Calculated properties

crystal	space group	method	result
CaSiN2	Ima2	r2SCANh	formation energy per atom -1.33 eV/atom
VRu2As	Fm-3m	DFT-PBE	formation energy per atom -0.10 eV/atom
orthorhombic BeSiO3	C222_1	r2SCAN0	calculated band gap E_g 9.26 eV
Hg3NbF6	P-31m	r2SCAN+rVV10	formation energy per atom -2.34 eV/atom
monoclinic (NH4)2V2HCl5	Pm	r2SCAN+rVV10	crystallographic density D_x 2.26 g/cm3; formation energy ΔE_cp relative to the most competing phases 30 meV/atom; cohesion energy 3.52 eV/atom
monoclinic K3Mg2B11P14	P2_1	r2SCAN+rVV10	crystallographic density D_x 2.58 g/cm3; formation energy ΔE_cp relative to the most competing phases 36 meV/atom; cohesion energy 4.71 eV/atom
tetragonal KFeBr4	I-4	r2SCAN+U	cell volume per atom 35.5 Å³ per atom
trigonal Ca2SCl2	P-3m1	r2SCAN+rVV10	formation energy per atom -2.66 eV/atom